Calculated properties

zinc blende AlAs (#216), Be-for-Al substitution
functional: DD-RSH-CAM
distance from the Be atom to its nearest neighbour, As (charge -1): 2.31 Å
displacement of the Be atom from the lattice site (charge -1): 0.04 Å